dissociation of CF2 into CF and F in the gas phase
functional: CCSD(T)//ωB97X-D3(BJ)
remark: not checked against measurements
ΔE_diss(0 K): 5.28 eV